Calculated properties

Rb5KMo2Se8 (P-42m) / r2SCAN (remark: doubtful: the cell and its end members may not have kept one structure) / enthalpy of mixing ΔH$_{mix}$ from the I$\bar{4}$3m end members K$_{3}$MoSe$_{4}$ and Rb$_{3}$MoSe$_{4}$: 1.372 meV per atom